{"formula": "Dy3Pd2In3", "sg": "Cmcm", "xc": "r2SCAN+rVV10, from the optical spectrum", "intraband plasma energy ħω_p [eV]": 3.01}
{"formula": "In2CuPSe2", "sg": "No. 119", "xc": "Boltzmann equation in r2SCAN+rVV10", "off-diagonal fraction κOD/κL at 300 K (BTE, r2SCAN) [%]": 0.95, "ratio of κL in the most conductive direction to that in the least conductive at 300 K (Boltzmann transport, r²SCAN)": 1.35, "300 K lattice thermal conductivity (LTC) in the lowest-κ direction from r2SCAN Boltzmann transport calculations [W m⁻¹ K⁻¹]": 7.69, "average frequency-normalised phonon linewidth at 300 K (Boltzmann transport, r2SCAN) [%]": 2.78, "average lattice thermal conductivity at 300 K (r2SCAN+rVV10) [W m⁻¹ K⁻¹]": 9.5}
{"formula": "Sr5Si2N6", "sg": "No. 15", "case": "(1 1 0) surface plane", "xc": "DFT-r2SCAN", "specific surface energy [J/m²]": 0.95}
{"formula": "Ag2CdGeS4", "sg": "I-4", "xc": "DFT-HSE06", "computed direct gap Eg^dir [eV]": 1.95, "lab value": "Ag2CdGeS4 (orthorhombic, Pna2_1, Pna21): band gap 2.32 eV"}
{"formula": "CoSn2", "sg": "I4/mcm", "xc": "DFT-r2SCAN", "modulus of rigidity [GPa]": 67, "Young's modulus of elasticity [GPa]": 165}
{"formula": "Ga2GeTe", "sg": "No. 122", "case": "(2 1 1) surface plane", "xc": "r2SCAN+rVV10", "specific surface energy [J/m²]": 0.76}
{"formula": "ThCr2Si2-type Ir2YSi2", "xc": "DFT-r2SCAN", "TDDFT absorption depth at 30.4 nm [nm]": 14.3, "TDDFT absorption depth at 58.4 nm [nm]": 11.9, "30.4 nm reflectivity calculated with time-dependent DFT [%]": 2.28, "58.4 nm reflectivity calculated with time-dependent DFT [%]": 14.3}
{"formula": "Pt4Sr3As4", "sg": "No. 71", "xc": "DFT-r2SCAN", "net magnetic moment μ [μ_B/atom]": 0.00}
{"formula": "ordered Sn0.25Si0.75O2", "sg": "No. 154", "xc": "DFT-HSE06", "formation energy from the elements [eV per atom]": -2.52}
{"formula": "Ga3AlSb4", "sg": "P-43m", "xc": "r2SCAN+rVV10", "crystal density [g/cm3]": 5.24, "energy relative to competing phases [meV per atom]": 2, "E_coh [eV per atom]": 3.21}
{"formula": "Ag2CdSiTe4", "sg": "I-4", "xc": "HSE06+D3", "V/N [A^3/atom]": 30.0}
{"formula": "VTl2F4", "sg": "No. 139", "xc": "DFT-r2SCAN", "crystal density [g/cm3]": 7.45, "energy relative to competing phases [meV per atom]": 59, "E_coh [eV per atom]": 4.18}